| Compound | Space group | Case | Method | Remark | Result |
|---|---|---|---|---|---|
| reaction of adsorbed MoO2Br2 with adsorbed SiI3 to adsorbed MoO2Br and adsorbed SiBrI3 on Mo/Si-terminated tetragonal MoSi2(110) | - | - | r2SCAN+rVV10//rev-vdW-DF2 | this method puts whole depositions too far uphill | energy of reaction with all species adsorbed separately 0.85 eV |
| ZrO2:Ce (Pca2₁, Ce on 6.25% of cation sites) | - | biaxially strained (+2%) (001) film, single Zr30Ce2O64 SQS, coherent polarization reversal through the tetragonal structure | r2SCAN+rVV10 | the tetragonal structure is no minimum here, so the path may pass by others | average displacement of the anions with respect to the cations 0.507 Å; effective charge per anion over the polarization reversal path -1.87 e |
| Si(100)-(2×1), with one F on each dimer atom | - | one impact of a neutral 25 eV Ne atom, incident along the normal, aimed at a point 0.1 Å from the highest Si atom, on a line that passes 0.59 Å from F 1.5 Å above the top and 0.10 Å from Si at the top, slab at 0 K | r²SCAN | not checked against measurements; one trajectory, not a mean | residual energy change ΔE (relaxed slab and departed species at rest minus unperturbed slab and free projectile) 3.27 eV |
| the gas-phase oxidative addition PtCl2(CO)2 + PH3 → PtH(PH2)Cl2(CO)2 | - | - | ωB97X-D3(BJ) | - | activation entropy ΔS‡ at 298 K and 1 bar for the singlet pathway from isolated reactants -140.3 J/(mol K); zero-point vibrational energy contribution to the enthalpy of activation from separated reactants along the singlet path -0.1 kJ/mol |
| initially clean Nb(110) after adsorption of 13.0 I atoms per nm² | - | removal of one surface atom as NbI3(g), 0.92 nm² supercell | rev-vdW-DF2//r2SCAN+rVV10 | not checked against measurements; a rebuilt layer, which a real surface needn't reach; an upper bound | removal energy at the easiest site found, with any ligands taken from the surface 2.69 eV |
| an O dangling bond (backed by one Al and one H) near the interface of amorphous Al2O3 on monolayer WSe2 | - | 0.9 Å into the amorphous Al2O3 from interface 2, total charge 0, reaction: O-H + H′2 → O-H′ + HH′ | HISS | one path at one site in one model; an end point may not be fully relaxed; not checked against measurements | reaction energy ΔE_r (E_FS − E_IS) 0.00 eV |
| amorphous phase of Si4O5N2 | - | reaction Si-O + HBr → Si-Br + H-O of one molecule with one Si-O bond, selected typical bond: 1.64 Å, target Si coordination: 3 O and 1 N, leaving O coordination: 2 Si, bond angle at that O: 117°, reported for the reaction's final state | r2SCAN+rVV10 | a learned potential made the glass | distance between the attacked Si and the leaving O 2.96 Å; distance between the attacked Si and the Br of the molecule 2.22 Å; separation between the incoming molecule's Br and the transferred H 2.18 Å; separation between the departing oxygen and the hydrogen being transferred 0.97 Å |
| amorphous multicomponent oxide with In, Ga and Zn cations in a mole ratio of 1:1:4 | - | Ga atom (bonded to 4 O at 1.83 to 1.88 Å) (the higher in coupling of 2 such), defect-free, melt-quenched sample 5 | LAK on r2SCAN geometries | such values missed their lab check; a learned potential made the glass | NQCC C_Q for Ga-71 15.2 MHz |
| Ga1 In1 O4 Zn1 | P2/m, #10 | vacancy–H defect pair (Vac_In–H_i), cations ordered, In site, first shell of 6 O with mean distance 2.19 Å, m_tot = 1 μB at q = +1 and 0 μB at q = 0 | DD-r2SCAN | one charge is never the lowest (negative U); such barriers missed their lab check, and real ones can be far lower | height of the crossing point above the initial-state minimum in the configuration coordinate diagram, electron capture at q = +1 0.03 eV; Marcus barrier for conduction-band electron capture by the +1 charge state 0.04 eV; E_b (Marcus), hole capture, q = 0 0.03 eV |
| bilayer of PtSSe (Se-Pt-S from the bottom) on PtSSe (S-Pt-Se from the bottom) in AbC BcA stacking | - | stacking notation starts at the bottom, capitals mark anions | LDA | not checked against measurements | energy difference ΔE from the AbC AbC configuration 38.29 meV per unit cell; interlayer distance between facing atomic planes 3.007 Å; interlayer C-mode frequency (rigid-layer approximation) 13.4 1/cm; interlayer breathing mode frequency in the rigid-layer approximation 28.5 1/cm |
| amorphous multicomponent oxide with In, Ga and Zn cations in a mole ratio of 2:1:2 | - | O atom (bonded to 2 In and 1 Ga at 1.82 to 2.18 Å), defect-free, melt-quenched sample 6 | r2SCAN with semicore states | such values missed their lab check; a learned potential made the glass | ¹⁷O NMR quadrupolar coupling parameter C_Q 4.68 MHz |
| anatase TiO2 | - | vanadium on the Ti site, charge +2, spin 1/2, about C1 symmetry, nucleus: O with 2 Ti at 2.07 to 2.23 Å and 1 V at 2.09 Å, with the most spin | r2SCAN on HSE06 geometries | a lower, rearranged state exists; in a test radical the isotropic part was over 25% off the all-electron value | ¹⁷O hyperfine coupling (A_xx + A_yy + A_zz)/3 -99.6 MHz; uniaxial hyperfine constant b of the oxygen-17 nucleus (A∥ = a + 2b) -122 MHz |